LAK on r²SCAN geometries run on amorphous gallium-zinc oxide (1:5 Ga:Zn), O atom (bonded to 1 Ga and 3 Zn at 1.86 to 2.08 Å), pristine, quenched model 1 (remark: such values missed their lab check; a learned potential made the glass) finished: ¹⁷O QCC (C_Q) = -1.88 MHz
DFT-r2SCAN run on an O vacancy in amorphous In-Ga-Zn oxide (In:Ga:Zn = 1:3:2), 168-atom sample no. 6, Fermi level at the conduction band minimum, against ½O2 (remark: a learned potential made the glass; not checked against measurements) finished: E_form,min + E_mig (long-range), charge +2 = 4.15 eV